Computed values

Measurements on Rh (Fm-3m) find a work function of 4.98 eV (thermionic emission). At the r2SCAN+rVV10 on rescaled PBEsol geometries level, the (465) surface of Rh (Fm-3m) (unreconstructed, vicinal to (111)) (remark: not checked against measurements; run without spin, though a magnetic state lies lower) shows a vacuum work function of 5.00 eV.
According to LDA on rescaled PBEsol geometries, the (3 3 -1) surface plane of nickel monoaluminide (Pm-3m, #221) (unreconstructed, vicinal to (110), most stable step-edge termination (PBEsol, mid-range chemical potentials), lowest-coordinated atom 7-fold Al, excess of 0.5 Al atoms per period relative to bulk plus terraces) (remark: not checked against measurements) has a vacuum work function of 4.75 eV.
According to GGA-PBEsol, scandium trialuminide(132) surface (L12 structure, unreconstructed, vicinal to (111), second lowest-energy edge termination in PBEsol at midway chemical potentials, whose least coordinated atom is Al with 6 neighbours, with 0.33 fewer Sc atoms per period than the crystal and its terraces would have) (remark: not checked against measurements) has a vacuum work function of 4.39 eV.
Experiment gives CoSi (P213) a work function of 4.87 eV (polycrystal). At the rev-vdW-DF2 level, cobalt monosilicide(201) surface (P2_13, #198) (outer planes as cut: Co/Co/Co/Si at depths of 0.0/0.4/0.6/0.8 Å) (remark: not checked against measurements) shows a vacuum work function of 4.61 eV.